Calculated properties

Crystal & Symmetry & Case & Functional & Remark & Result \\
\hline
hexagonal Co$_3$Cu & P6$_3$/mmc, hexagonal & - & TPSS & - & average volume per atom 10.8 A^3/atom \\
monoclinic RuCo$_2$Ni & Cm, monoclinic & - & rSCAN & - & magnetic moment 1.24 μB/atom \\
TaSSe & - & freestanding sheet & LDA & doubtful & WF 5.93 eV \\
cubic AgYPo$_2$ & Fd$\bar{3}$m, cubic & - & r2SCAN & - & electron effective mass m* 0.19 mₑ \\
monoclinic Ge$_2$Bi$_2$Te$_5$ & Cm, monoclinic & (100)-plane biaxial strain: -0.8% & HSE06 & - & theoretical min. direct gap 0.613 eV; energy relative to the unstrained structure 1.265 meV/atom; half-trace of the in-plane stress tensor (compression negative) -0.730 GPa \\
trigonal Mn$_2$FeCoNi$_2$ & P3m1, trigonal & - & PBEsol & - & density of states N(E) averaged over approximately E$_F$ ± 0.2 eV 1.454 states/eV per atom; spin polarization near E$_F$ -23.47 %; maximum local spin moment 3.096 μB \\
orthorhombic Hf$_2$SnO & Fdd2, orthorhombic & under 4 GPa pressure & r2SCAN & - & theoretical energy band gap 0.00 eV \\
tetragonal ScSi$_2$ & I4/mmm, tetragonal & - & HSE06 & doubtful: it includes the strain energy of another functional's geometry & total-energy difference E − E_Cmcm 278.5 meV/atom \\